Simulation summary

## TaMoMn₄ (space group P6₃mc)
r²SCAN results
volume per atom: 14.0 Å³/atom